First-principles data

pristine Mo(110), surface Mo atom (bonded to 10 Mo, and to S of the adsorbate; level with the adsorbate-free surface's top heavy atom; one of 4 alike) beside adsorbed atomic S, surface coverage 0.89 nm⁻²
functional: PBEsol ΔSCF on r2SCAN+rVV10 geometries
Mo 3d5/2 binding energy (referenced to the Fermi level, calibrated to one measured line): 227.78 eV
Mo 3d5/2 core-level shift with respect to the substrate line: -0.11 eV